r2SCAN+rVV10 gives a (001)-oriented As₂LuOs₂ surface [I4/mmm, tetragonal] (another termination) a surface energy γ of 1.0 J m⁻². DFT-PBE gives a (001)-oriented Ba₄Bi₃La₂ surface [Fmmm, orthorhombic] a surface energy γ of 0.3 J m⁻². DFT-PBE predicts that a (211)-oriented B2 AlRh surface has a surface energy γ of 2.0 J m⁻². DFT-PBE gives a (001)-oriented Ru₂Si₂Sr surface [I4/mmm, tetragonal] (another termination) a surface energy γ of 1.1 J m⁻². DFT-r2SCAN gives a (001)-oriented GaSbZr surface [I4/mmm, tetragonal] a surface energy γ of 0.4 J m⁻². DFT-PBE predicts that a (110)-oriented AuCu3-type Ga₃Lu surface has a surface energy γ of 1.1 J m⁻². DFT-r2SCAN gives a (110)-oriented Ba₂O₆PtTi surface [Fm3̄m, cubic] (remark: may be polar) a surface energy γ of 2.2 J m⁻². DFT-r2SCAN gives the (115) surface of Zr2Ir6Pt7Al5 [P4/mmm] a surface energy γ of 2.1 J m⁻². r2SCAN+rVV10 gives a (001)-oriented KLiS surface [P4/nmm, tetragonal] a surface energy γ of 0.3 J m⁻². r2SCAN+rVV10 predicts that the (111) surface of half-Heusler LuNiBi [F-43m] (no spin) (remark: may be polar) has a surface energy γ of 1.7 J m⁻². DFT-r2SCAN predicts that a (100)-oriented alpha-Dy₂S₃ surface has a surface energy γ of 0.7 J m⁻². r2SCAN+rVV10 predicts that a (112)-oriented Bi₂O₂Te surface [I4/mmm, tetragonal] has a surface energy γ of 0.6 J m⁻².